Calculated properties

With GFN1-xTB (tight binding), we obtain for CuPt-ordered InGaP2 (space group R3m) an atomic volume of 24.1 Å³/atom.